DFT results

bare Ru(0001), reaction Ru(tmm)(CO)3 → C7H5O3Ru* + H* (by C-H scission; Ru(tmm)(CO)3 = tricarbonyl(trimethylenemethane)ruthenium) at a full inhibitor layer of benzoic acid (bound by PhCOOH → C7H5O2* + ½ H2; 1.9 per nm²), 1.57 nm² cell by r²SCAN+rVV10 (remark: the inhibitors move aside, over an unknown barrier) -> q<sub>B</sub>(reacting Ru, TS) from Bader charge analysis 0.16 e, q<sub>B</sub>(reacting C, TS) from Bader charge analysis -0.35 e, q<sub>B</sub>(reacting H, TS) from Bader charge analysis -0.01 e